- bare W(110) surface, surface W atom (bonded to 10 W, and to N of the adsorbate; 0.2 Å above the adsorbate-free surface's top heavy atom; one of 3 alike) beside intact adsorbed HfCp(NMe2)3, 0.88 nm⁻² coverage: PBEsol ΔSCF on r2SCAN+rVV10 geometries (remark: its lab check passed, but had no case like this) binding energy of the W 4f7/2 photoemission line (zero at the Fermi level, calibrated using one measured line) 31.31 eV, ΔEB(W 4f7/2) relative to the substrate line -0.08 eV